When interstitial C at an asymmetric Σ75 (3 $\bar{4}$ 0)/(2 $\bar{1}$1 10) GB in fcc Rh, 52.2° (ML-potential energy ranking 73 of 141 (1 = lowest energy), solute loading 0.92 atoms per nm²) is calculated with PBEsol (remark: not checked against measurements), the segregation energy from its most stable site in bulk Rh (negative if bound) is 0.01 eV.